Simulation summary

Q: What does LAK give for VCr₃W₂ in Amm2, #38 (remark: doubtful: it includes the strain energy of another functional's geometry)?
A: The energy of mixing from V2W and Cr2W in the I4/mmm structure is -40.78 meV/atom.